Computed values

formula; space group; functional; result
Ba2SrPd4Sb3; P-4m2; r2SCAN+rVV10; "electric field gradient Vzz at Ba -5.40 ×10²¹ V/m²; Ba quadrupolar asymmetry parameter ηQ 0.77; magnitude of the Ba quadrupole coupling constant 30.8 MHz; frequency of the uppermost Ba NQR line 16.9 MHz; electric field gradient Vzz at Sr 11.0 ×10²¹ V/m²; Sr quadrupolar asymmetry parameter ηQ 0.00"
Rb2Co2NpS4; C2/m; r²SCAN; "electric field gradient Vzz at Rb -3.71 ×10²¹ V/m²; Rb quadrupolar asymmetry parameter ηQ 0.16; magnitude of the Rb quadrupole coupling constant 12.0 MHz; frequency of the uppermost Rb NQR line 6.02 MHz; electric field gradient Vzz at Co -5.42 ×10²¹ V/m²; Co quadrupolar asymmetry parameter ηQ 0.04"
AgSrZn; P6̄m2, #187; r²SCAN; "electric field gradient Vzz at Sr -2.35 ×10²¹ V/m²; Sr quadrupolar asymmetry parameter ηQ 0.00; magnitude of the Sr quadrupole coupling constant 17.3 MHz; frequency of the uppermost Sr NQR line 2.88 MHz; electric field gradient Vzz at Ag 8.81 ×10²¹ V/m²; Ag quadrupolar asymmetry parameter ηQ 0.00"
Cu₄PdSb; F4̄3m, #216; r²SCAN; "electric field gradient Vzz at Pd 0.00 ×10²¹ V/m²; electric field gradient Vzz at Cu -5.14 ×10²¹ V/m²; Cu quadrupolar asymmetry parameter ηQ 0.00; magnitude of the Cu quadrupole coupling constant 27.3 MHz; frequency of the uppermost Cu NQR line 13.7 MHz; electric field gradient Vzz at Sb 0.00 ×10²¹ V/m²"
BaO₂Pu; R3̄m, #166; r2SCAN+U; "electric field gradient Vzz at Ba -11.8 ×10²¹ V/m²; Ba quadrupolar asymmetry parameter ηQ 0.03; magnitude of the Ba quadrupole coupling constant 67.5 MHz; frequency of the uppermost Ba NQR line 33.8 MHz; electric field gradient Vzz at O 0.27 ×10²¹ V/m²; O quadrupolar asymmetry parameter ηQ 0.87"
Y6NiBi2; P-62m; r2SCAN+rVV10; "electric field gradient Vzz at Ni 6.45 ×10²¹ V/m²; Ni quadrupolar asymmetry parameter ηQ 0.00; magnitude of the Ni quadrupole coupling constant 25.3 MHz; frequency of the uppermost Ni NQR line 12.6 MHz; electric field gradient Vzz at Bi -9.23 ×10²¹ V/m²; Bi quadrupolar asymmetry parameter ηQ 0.00"
Cl₅CsSr₂; Immm, #71; r2SCAN+rVV10; "electric field gradient Vzz at Cs -5.62 ×10²¹ V/m²; Cs quadrupolar asymmetry parameter ηQ 0.50; magnitude of the Cs quadrupole coupling constant 0.466 MHz; frequency of the uppermost Cs NQR line 0.097 MHz; electric field gradient Vzz at Sr -2.39 ×10²¹ V/m²; Sr quadrupolar asymmetry parameter ηQ 0.26"
As₄La₃Ni₂Rh₂; P3̄m1, #164; r²SCAN; "electric field gradient Vzz at Ni 5.37 ×10²¹ V/m²; Ni quadrupolar asymmetry parameter ηQ 0.00; magnitude of the Ni quadrupole coupling constant 21.0 MHz; frequency of the uppermost Ni NQR line 10.5 MHz"
La₄Ni₃Zn; Pmm2, #25; r²SCAN; "electric field gradient Vzz at Zn 5.36 ×10²¹ V/m²; Zn quadrupolar asymmetry parameter ηQ 0.68; magnitude of the Zn quadrupole coupling constant 15.8 MHz; frequency of the uppermost Zn NQR line 4.41 MHz"
Sc2RhGa2; P4/mbm; r²SCAN; "electric field gradient Vzz at Sc -2.03 ×10²¹ V/m²; Sc quadrupolar asymmetry parameter ηQ 0.42; magnitude of the Sc quadrupole coupling constant 10.8 MHz; frequency of the uppermost Sc NQR line 2.27 MHz; electric field gradient Vzz at Rh 12.6 ×10²¹ V/m²; Rh quadrupolar asymmetry parameter ηQ 0.00"
MnGaGe; I4/mmm; r²SCAN; "electric field gradient Vzz at Mn 2.64 ×10²¹ V/m²; Mn quadrupolar asymmetry parameter ηQ 0.25; magnitude of the Mn quadrupole coupling constant 21.1 MHz; frequency of the uppermost Mn NQR line 6.25 MHz; electric field gradient Vzz at Ga -6.20 ×10²¹ V/m²; Ga quadrupolar asymmetry parameter ηQ 0.00"
CrIr₅Mo₂; Amm2, #38; r²SCAN; "electric field gradient Vzz at Cr -1.60 ×10²¹ V/m²; Cr quadrupolar asymmetry parameter ηQ 0.78; magnitude of the Cr quadrupole coupling constant 5.79 MHz; frequency of the uppermost Cr NQR line 3.18 MHz"
Ge₄Mn₄Sc₃; Immm, #71; r²SCAN; "electric field gradient Vzz at Mn -2.79 ×10²¹ V/m²; Mn quadrupolar asymmetry parameter ηQ 0.22; magnitude of the Mn quadrupole coupling constant 22.3 MHz; frequency of the uppermost Mn NQR line 6.61 MHz"
AlHf₂Si; P2₁/m, #11; r²SCAN; "electric field gradient Vzz at Al 1.23 ×10²¹ V/m²; Al quadrupolar asymmetry parameter ηQ 0.68; magnitude of the Al quadrupole coupling constant 4.35 MHz; frequency of the uppermost Al NQR line 1.21 MHz; electric field gradient Vzz at Si 0.65 ×10²¹ V/m²; Si quadrupolar asymmetry parameter ηQ 0.20"
CoF3; C2/c; r2SCAN+U; "electric field gradient Vzz at Co 20.2 ×10²¹ V/m²; Co quadrupolar asymmetry parameter ηQ 0.28; magnitude of the Co quadrupole coupling constant 205 MHz; frequency of the uppermost Co NQR line 43.6 MHz"
AsCeLaO₂; I4mm, #107; r²SCAN; "electric field gradient Vzz at La 2.46 ×10²¹ V/m²; La quadrupolar asymmetry parameter ηQ 0.00; magnitude of the La quadrupole coupling constant 12.2 MHz; frequency of the uppermost La NQR line 2.62 MHz; electric field gradient Vzz at As -5.28 ×10²¹ V/m²; As quadrupolar asymmetry parameter ηQ 0.00"
C₁₂H₁₂CuN₄O₄; C2/c, #15; r2SCAN+rVV10; "electric field gradient Vzz at Cu -12.6 ×10²¹ V/m²; Cu quadrupolar asymmetry parameter ηQ 0.04; magnitude of the Cu quadrupole coupling constant 67.3 MHz; frequency of the uppermost Cu NQR line 33.7 MHz"
Ag₂Pd₉Y; P4/mmm, #123; r²SCAN; "electric field gradient Vzz at Y -0.65 ×10²¹ V/m²; Y quadrupolar asymmetry parameter ηQ 0.00; electric field gradient Vzz at Ag 0.07 ×10²¹ V/m²; Ag quadrupolar asymmetry parameter ηQ 0.00"
AsB₂Ru₅Sc₂; P4/mbm, #127; r²SCAN; "electric field gradient Vzz at Sc -3.06 ×10²¹ V/m²; Sc quadrupolar asymmetry parameter ηQ 0.24; magnitude of the Sc quadrupole coupling constant 16.3 MHz; frequency of the uppermost Sc NQR line 3.47 MHz; electric field gradient Vzz at B 0.03 ×10²¹ V/m²; electric field gradient Vzz at As 10.3 ×10²¹ V/m²"
NiO₂₄P₆W₃; P1, #1; r2SCAN+U; "electric field gradient Vzz at Ni 0.28 ×10²¹ V/m²; Ni quadrupolar asymmetry parameter ηQ 0.94; magnitude of the Ni quadrupole coupling constant 1.10 MHz; frequency of the uppermost Ni NQR line 0.623 MHz"
Rh₃SnSr₃; Cmcm, #63; r²SCAN; "electric field gradient Vzz at Sn 17.8 ×10²¹ V/m²; Sn quadrupolar asymmetry parameter ηQ 0.41"
F₆FeIn; R3̄, #148; r2SCAN+U; "electric field gradient Vzz at Fe -0.59 ×10²¹ V/m²; Fe quadrupolar asymmetry parameter ηQ 0.01; electric field gradient Vzz at In -1.01 ×10²¹ V/m²; In quadrupolar asymmetry parameter ηQ 0.01; magnitude of the In quadrupole coupling constant 18.8 MHz; frequency of the uppermost In NQR line 3.14 MHz"
AuSTl; Pmma, #51; r2SCAN+rVV10; "electric field gradient Vzz at Tl 18.8 ×10²¹ V/m²; Tl quadrupolar asymmetry parameter ηQ 0.18; electric field gradient Vzz at S -8.99 ×10²¹ V/m²; S quadrupolar asymmetry parameter ηQ 0.15; magnitude of the S quadrupole coupling constant 15.1 MHz; frequency of the uppermost S NQR line 7.57 MHz"
BrI₅NbRb₂; I4mm, #107; r2SCAN+rVV10; "electric field gradient Vzz at Rb -0.51 ×10²¹ V/m²; Rb quadrupolar asymmetry parameter ηQ 0.45; magnitude of the Rb quadrupole coupling constant 1.66 MHz; frequency of the uppermost Rb NQR line 0.858 MHz; electric field gradient Vzz at Nb 6.92 ×10²¹ V/m²; Nb quadrupolar asymmetry parameter ηQ 0.00"
Ni₂YZn₂; I4/mmm, #139; r²SCAN; "electric field gradient Vzz at Y 3.74 ×10²¹ V/m²; Y quadrupolar asymmetry parameter ηQ 0.00"
AuCuSe₄; P2/c, #13; r²SCAN; "electric field gradient Vzz at Cu -0.99 ×10²¹ V/m²; Cu quadrupolar asymmetry parameter ηQ 0.63; magnitude of the Cu quadrupole coupling constant 5.26 MHz; frequency of the uppermost Cu NQR line 2.80 MHz"
Co₅CuZr₆; Immm, #71; r²SCAN; "electric field gradient Vzz at Cu 0.28 ×10²¹ V/m²; Cu quadrupolar asymmetry parameter ηQ 0.57; magnitude of the Cu quadrupole coupling constant 1.50 MHz; frequency of the uppermost Cu NQR line 0.792 MHz"
Al₃SnY₂; Pmm2, #25; r²SCAN; "electric field gradient Vzz at Sn -4.29 ×10²¹ V/m²; Sn quadrupolar asymmetry parameter ηQ 0.16"
CaNa₅P₄Ta; Cc, #9; r²SCAN; "electric field gradient Vzz at Ca -2.14 ×10²¹ V/m²; Ca quadrupolar asymmetry parameter ηQ 0.32; magnitude of the Ca quadrupole coupling constant 2.12 MHz; frequency of the uppermost Ca NQR line 0.448 MHz; electric field gradient Vzz at Ta -4.92 ×10²¹ V/m²; Ta quadrupolar asymmetry parameter ηQ 0.68"
Br₆CoSn; C2/c, #15; r2SCAN+U+rVV10; "electric field gradient Vzz at Co 8.25 ×10²¹ V/m²; Co quadrupolar asymmetry parameter ηQ 0.10; magnitude of the Co quadrupole coupling constant 83.8 MHz; frequency of the uppermost Co NQR line 17.9 MHz; electric field gradient Vzz at Sn 0.30 ×10²¹ V/m²; Sn quadrupolar asymmetry parameter ηQ 0.10"
AgS₄Ti₂; Fd3̄m, #227; r²SCAN; "electric field gradient Vzz at Ag 0.00 ×10²¹ V/m²; electric field gradient Vzz at Ti 1.11 ×10²¹ V/m²; Ti quadrupolar asymmetry parameter ηQ 0.00; magnitude of the Ti quadrupole coupling constant 6.64 MHz; frequency of the uppermost Ti NQR line 1.42 MHz; electric field gradient Vzz at S 1.78 ×10²¹ V/m²"
CuGe₄Zr₂; Cmcm, #63; r²SCAN; "electric field gradient Vzz at Cu 1.33 ×10²¹ V/m²; Cu quadrupolar asymmetry parameter ηQ 0.01; magnitude of the Cu quadrupole coupling constant 7.07 MHz; frequency of the uppermost Cu NQR line 3.54 MHz"